Simulation summary

We ran r2SCAN on LaPd4Ga (Cmmm) and found that its formation energy is -0.8 eV per atom.
When Tl2InTiCl6 (R-3) is calculated with MACE-MPA-0 (machine-learned potential), the formation energy is -1.3 eV per atom.
When In$_{2}$Ga$_{3}$BAs$_{6}$ (Pm, #6) is calculated with MS2 (remark: doubtful: it includes the strain energy of another functional's geometry), the formation energy is -0.1 eV per atom.
When In$_{3}$Ga$_{4}$P$_{2}$As$_{5}$ (Cm, #8) is calculated with HSE06, the formation energy is -0.4 eV per atom.
When W$_{2}$Ir$_{3}$Co$_{3}$ (P-6m2, #187) is calculated with PBEsol, the formation energy is -0.2 eV per atom.
When W3SeO12 (R-3) is calculated with PBEsol, the formation energy is -1.7 eV per atom.
We ran HSE06 on Ba$_{2}$MgAsSb (Cmc2$_{1}$, #36) and found that its formation energy is -1.1 eV per atom.
We ran r2SCAN+D3(BJ)-ATM on La$_{3}$AgO$_{6}$ (P2/m, #10) (remark: doubtful: it includes the strain energy of another functional's geometry) and found that its formation energy is -2.9 eV per atom.
We ran PBEsol on PdPt$_{7}$Te$_{12}$ (Pm, #6) and found that its formation energy is -0.4 eV per atom.
We ran MACE-MPA-0 (machine-learned potential) on Ta$_{3}$Mo$_{13}$ (Pm-3m, #221) and found that its formation energy is -0.1 eV per atom.
We ran PBEsol on HfZr$_{2}$Ag (P4/mmm, #123) and found that its formation energy is -0.1 eV per atom.
When Ni$_{6}$AgBi (P4/mmm, #123) is calculated with PBEsol, the formation energy is 0.2 eV per atom.
When YNiGa2 (Cmcm) is calculated with HSE06, the formation energy is -0.7 eV per atom.
When Sc$_{8}$Si$_{4}$CN (Cmmm, #65) is calculated with r2SCAN, the formation energy is -1.0 eV per atom.
We ran PBEsol on Tl$_{2}$Cu$_{2}$ZrS$_{4}$ (C2/m, #12) and found that its formation energy is -0.8 eV per atom.
When CuInTeS (P1, #1) is calculated with LDA (remark: doubtful: it includes the strain energy of another functional's geometry), the formation energy is -0.4 eV per atom.